formula, case, method, remark, change in the ferromagnetic slab's spin moment on coating [μB per molecule]
bare Co(0001) surface, "ordered monolayer of the carboxylic acid C5H10O2 (R-COOH → RCOO* + ½ H2, R = butyl), 4.76 molecules/nm², 1 per cell", BEEF-vdW on rev-vdW-DF2 geometries, not checked against measurements; uncertain by about 0.2 μB, 0.0